Calculated properties

Q: What does HSE06 on r2SCAN geometries give for an O atom (neighbours Ga at 1.92 Å (which has 5 O), In at 2.12 Å (5 O), In at 2.21 Å (6 O), In at 2.44 Å (4 O); 2.79 Å from the defect) at an O vacancy (charge +1; the missing O was bonded to 2 In and 1 Ga; nearest metals In at 2.1 Å, In at 2.3 Å, Ga at 3.3 Å, In at 3.4 Å and In at 3.6 Å) in amorphous In-Ga-O with In:Ga = 1:1 (remark: a learned potential made the glass; it may ionize in a larger cell; this form is never the stable one in HSE06)?
A: The net s spin on the atom (in its PAW sphere) is 0.017 electrons and the net p spin on the atom (in its PAW sphere) is 0.037 electrons.

Task: estimate the r²SCAN result for Zn and Si co-doped wurtzite Al0.75Sc0.25N (2.08% and 2.08% of cation sites, respectively) (0 GPa, Al34Sc12SiZnN48 quasirandom supercell, single configuration, one polar domain) (remark: not checked against measurements).
Answer: piezoelectric constant e33 2.07 C/m², piezoelectric constant e31 -0.67 C/m², piezoelectric constant e15 -0.27 C/m² and piezoelectric constant e31,f of a clamped film -1.68 C/m²

Task: estimate the r2SCAN+rVV10//rev-vdW-DF2 result for the reaction MoO(HCl)(NH2)* → MoO(NH2)* + HCl* on Mo/N-terminated β-Mo2N(001) (remark: the same calculation in rev-vdW-DF2 missed its lab check; only an estimate, as no saddle converged; the top lies below the separated reactants or products).
Answer: activation barrier from the adsorbed reactant -0.20 eV

Q: What does r2SCAN+rVV10 give for HfO2 in the orthorhombic Pbcn structure with 6.25% Al on the cation sublattice and 1.56% charge-compensating vacancies on the O sublattice (in-plane lattice fixed to the polar phase's (001) plane at -1% biaxial strain, most stable orientation of this phase, one Hf30Al2O63 special quasirandom structure)?
A: The volume per cation site is 35.82 Å³ and the mean in-plane stress (positive if tensile) is 1.8 GPa.

Task: estimate the transition-state theory on RPBE with r2SCAN+rVV10's prefactor result for a single Mo adatom on 1.5% biaxially tensile-strained Cu(110) (remark: not checked against measurements; the adatom is metastable, as it's lower once it enters or rearranges the surface; the prefactor is assumed, and may be tenfold off).
Answer: rate per path of exchange with a surface atom (25 °C) 1.5e+09 s⁻¹, rate per path of exchange with a surface atom (100 °C) 6.2e+09 s⁻¹, rate per path of exchange with a surface atom (250 °C) 3e+10 s⁻¹ and rate per path of exchange with a surface atom (400 °C) 7.2e+10 s⁻¹

Task: estimate the B3LYP-D4/C-PCM result for transition state 2 for aqueous-phase rupture of the Ge–Si bond by F⁻ in a GeF3-SiH3 cluster representing SiGe (3 further explicit waters, etchant at 1 mol/L, associative path; at this point: Ge-O forms).
Answer: Ge-Si distance (bond to the leaving group) 2.386 Å, magnitude of the imaginary frequency 51 cm-1, Ge-O distance (forming bond) 2.566 Å and angle between the forming bond and the bond to the leaving group 77 degrees

Q: What does rev-vdW-DF2//r2SCAN+rVV10 give for the reaction Mo(CO)6 → Mo(CO)5* + CO* at a full inhibitor layer of 3-hexyne (bound by hexyne → C6H9* + ½ H2; 3.4 per nm²) on clean W(110) (in-plane cell area 1.48 nm²) (remark: not checked against measurements; other bonds change too)?
A: The reaction energy (from the separated reactants to the adsorbed products) is 0.78 eV.

Q: What does DD-r2SCAN give for a Pd_Ga center in wurtzite GaN in No. 186 (most stable configuration of each charge state) (remark: not checked against measurements)?
A: The relaxation volume (charge -1, Fermi level at the valence band top) is 6.7 Å³, the relaxation volume (charge -1, Fermi level at the conduction band bottom) is 0.7 Å³, the slope of the formation energy with tensile biaxial strain in the (001) plane (charge -1, Fermi level at the valence band top) is -129 meV/%, the slope of the formation energy with tensile strain under uniaxial stress along [100] (charge -1, Fermi level at the valence band top, minimum over orientations) is -56 meV/% and the slope of the formation energy with tensile strain under uniaxial stress along [100] (charge -1, Fermi level at the valence band top, maximum over orientations) is -37 meV/%.

Q: What does transition-state theory on HSE06-D3(BJ)//r2SCAN+rVV10 give for HfCl4 adsorbed on a full inhibitor layer of 1,3-dimethylimidazol-2-ylidene (bound by IMe + H* → C5H9N2*; 0.7 per nm²) on a-SiO2 slab with 4.1 surface OH per nm² (in-plane cell area 1.45 nm²) (remark: not checked against measurements; one patch of a glass that a learned potential made; the slab has a lower form; with estimated vibrations)?
A: The Arrhenius activation energy of molecular desorption (250 °C) is 2.41 eV, the log10 of the rate constant of molecular desorption in s⁻¹ (150 °C) is -10.8, the log10 of the rate constant of molecular desorption in s⁻¹ (250 °C) is -5.3 and the log10 of the rate constant of molecular desorption in s⁻¹ (350 °C) is -1.5.

Task: estimate the r2SCAN + Landauer transport result for the (113) twin in C54-type TiSi2 (lattice parameters ordered a < b < c) (remark: this method missed its lab check on pure metals' clean boundaries).
Answer: specific resistance 1.67 fΩ m², mean electron reflection probability 50.0 % and Landauer conductance per area 0.3001 ×10¹⁵ S/m²

Q: What does PBEsol give for AlN:Mg,Hf (8.33 and 8.33 cat%, respectively), layered hexagonal structure with the layers fixed flat (fully relaxed, single Al40Mg4Hf4N48 SQS) (remark: the same calculation in HSE06 missed its lab check)?
A: The calculated band gap (counting any defect levels) is 2.2 eV.

Q: What does PBEsol give for Mn on Ir's site at the 1/2⟨110⟩ edge dislocation in Ir in Fm-3m (Burgers vector 1/2⟨110⟩, line along ⟨112⟩, glide plane (111), one defect per 9.4 Å of line) (remark: the same calculation in r2SCAN missed its lab check in other metals)?
A: The binding energy to the dislocation (positive if they attract) is 0.35 eV.

Task: estimate the ωB97M-V//ωB97X-D3(BJ) result for the gas-phase dissociation AlH2(nPr)⁻ → AlH(nPr) + H⁻ (remark: not checked against measurements).
Answer: dissociation energy at 0 K 3.01 eV

Task: estimate the B2GP-PLYP-D3(BJ)//ωB97X-D3(BJ) result for gaseous CCl3Br (name: bromotrichloromethane) (remark: not checked against measurements).
Answer: adiabatic ionization energy (the cation is in loosely held pieces) 9.99 eV, adiabatic electron affinity 1.44 eV and anion vertical detachment energy 3.06 eV

Task: estimate the rev-vdW-DF2 result for an adlayer of CH on Si-terminated NiSi2(111) (1.15 nm² cell) (remark: the surface itself rearranges; lies above a mixture of thinner and denser layers in rev-vdW-DF2).
Answer: work function (3.5 per nm²) 4.47 eV and mean Bader charge per adsorbate (3.5 per nm²) -1.50 e

Q: What does rev-vdW-DF2//r2SCAN+rVV10 give for the reaction EtOH → C2H5O* + H* (by C-H scission; EtOH = ethanol) on bare Ru(0001) (1.01 nm² cell) (remark: r2SCAN+rVV10 missed its lab check on barriers)?
A: The activation barrier (from the adsorbed state) is 0.59 eV and the transition-state energy (relative to the separated reactants) is -0.23 eV.